Compound	Case	Method	Remark	log10(R_Ru(0001)/R_SiO2) for uptake at 250 °C	log10(R_Ru(0001)/R_SiO2) for uptake at 350 °C
Ru(0001) (clean) vs. a-SiO2 (4.1 OH nm⁻²)	initial uptake of (2,4-dimethylpentadienyl)(ethylcyclopentadienyl)ruthenium after the inhibitor aniline (100 Pa; a full layer wherever it stays), precursor supplied at 10 Pa	transition-state theory on rev-vdW-DF2//r2SCAN+rVV10 (no better than guessing on published processes)	this method missed its lab check on sticking probabilities; first steps on ideal surfaces, not a film's selectivity; one patch of a glass that a learned potential made; the slab has a lower form; this approach missed its lab check on selectivity; uptake on Ru(0001) may be too high; uptake on SiO2 is rough	7.7	5.7